First-principles data

When MgFeRhIr intermetallic (F-43m) is calculated with r²SCAN, the Fe 3d orbital occupancy per atom is 6.4, the normalized first moment of the occupied Fe 3d projected density of states about E_F is -3.54 eV, the Rh 4d orbital occupancy per atom is 8.6, the normalized first moment of the occupied Rh 4d projected density of states about E_F is -2.36 eV, the Ir 5d orbital occupancy per atom is 8.4 and the normalized first moment of the occupied Ir 5d projected density of states about E_F is -2.48 eV.
We ran r²SCAN on the silver titanium sulfide AgTi6S12 (C2/m) and found that its Ag 4d orbital occupancy per atom is 9.7, its normalized first moment of the occupied Ag 4d projected density of states about E_F is -4.23 eV, its Ti 3d orbital occupancy per atom is 2.6, its S 3p orbital occupancy per atom is 4.6 and its normalized first moment of the occupied S 3p projected density of states about E_F is -3.53 eV.
We ran r²SCAN on Zr3Pd2 (P4/mbm) and found that its Zr 4d orbital occupancy per atom is 3.0, its normalized first moment of the occupied Zr 4d projected density of states about E_F is -1.86 eV, its Pd 4d orbital occupancy per atom is 9.1 and its normalized first moment of the occupied Pd 4d projected density of states about E_F is -3.95 eV.
When the calcium scandium nickel silicide CaScNi2Si4 (Amm2) is calculated with r²SCAN, the Sc 3d orbital occupancy per atom is 1.9, the normalized first moment of the occupied Sc 3d projected density of states about E_F is -2.27 eV, the Ni 3d orbital occupancy per atom is 8.9, the normalized first moment of the occupied Ni 3d projected density of states about E_F is -2.66 eV, the Si 3p orbital occupancy per atom is 3.2 and the normalized first moment of the occupied Si 3p projected density of states about E_F is -3.77 eV.
When La6Ag2Zn intermetallic (P-3m1) is calculated with r²SCAN, the Zn 3d orbital occupancy per atom is 10 and the normalized first moment of the occupied Zn 3d projected density of states about E_F is -7.15 eV.
When LaIn2Bi3 intermetallic (Cmmm) is calculated with r2SCAN+rVV10, the La 5d orbital occupancy per atom is 2.3, the normalized first moment of the occupied La 5d projected density of states about E_F is -2.18 eV, the La 4f orbital occupancy per atom is 0.2, the normalized first moment of the occupied La 4f projected density of states about E_F is -1.28 eV, the In 5s orbital occupancy per atom is 1.6 and the normalized first moment of the occupied In 5s projected density of states about E_F is -4.42 eV.
We ran r2SCAN+rVV10 on C2H7N7O (P2_1/c) and found that its N 2p orbital occupancy per atom is 3.7 and its band center ε_2p − E_VBM of occupied N states is -4.94 eV.
We ran r²SCAN on Nb3Ir4Zn intermetallic (P4/mmm) and found that its Nb 4d orbital occupancy per atom is 4.1, its normalized first moment of the occupied Nb 4d projected density of states about E_F is -2.80 eV, its Ir 5d orbital occupancy per atom is 8.0, its normalized first moment of the occupied Ir 5d projected density of states about E_F is -3.07 eV, its Zn 3d orbital occupancy per atom is 10 and its normalized first moment of the occupied Zn 3d projected density of states about E_F is -7.11 eV.
We ran r²SCAN on ordered BaMg0.5Zn3.5 (P-4m2) and found that its Ba 5p orbital occupancy per atom is 6.0, its normalized first moment of the occupied Ba 5p projected density of states about E_F is -13.62 eV, its Zn 3d orbital occupancy per atom is 10 and its normalized first moment of the occupied Zn 3d projected density of states about E_F is -7.32 eV.
When C16H17CuNO4S (P-1) is calculated with r2SCAN+rVV10, the C 2p orbital occupancy per atom is 2.7, the band center ε_2p − E_VBM of occupied C states is -5.28 eV, the O 2p orbital occupancy per atom is 4.7, the band center ε_2p − E_VBM of occupied O states is -4.29 eV, the S 3p orbital occupancy per atom is 3.9 and the band center ε_3p − E_VBM of occupied S states is -2.99 eV.
When the lanthanum scandium magnesium oxide La2ScMgO (P4/mmm) is calculated with r²SCAN, the La 5d orbital occupancy per atom is 2.5, the normalized first moment of the occupied La 5d projected density of states about E_F is -1.23 eV, the La 4f orbital occupancy per atom is 0.1, the normalized first moment of the occupied La 4f projected density of states about E_F is -1.33 eV, the Sc 3d orbital occupancy per atom is 1.5 and the normalized first moment of the occupied Sc 3d projected density of states about E_F is -1.99 eV.
We ran r²SCAN on PdCuAuGa (Pmmm) and found that its Pd 4d orbital occupancy per atom is 9.4, its normalized first moment of the occupied Pd 4d projected density of states about E_F is -3.44 eV, its Cu 3d orbital occupancy per atom is 9.8, its normalized first moment of the occupied Cu 3d projected density of states about E_F is -2.84 eV, its Au 5d orbital occupancy per atom is 9.6 and its normalized first moment of the occupied Au 5d projected density of states about E_F is -5.40 eV.